Calculated properties

| Compound | Space group | Functional | Computed band gap [eV] |
|---|---|---|---|
| tetragonal Al6 Ga4 Ta1 Zr1 | I-42m, No. 121 | optB88-vdW | 0.00 |
| T2-MgAl2C2 | P-3m1 | r2SCAN meta-GGA | 2.12 |